DFT results

When W2Se3S (Cm) (-1.5% biaxial strain in the (100) plane) is calculated with HSE06@PBE, the calculated min. direct gap is 1.732 eV.

When ordered PbS0.2Te0.8 (I4/mmm) is calculated with r2SCAN meta-GGA, the calculated min. direct gap is 0.717 eV.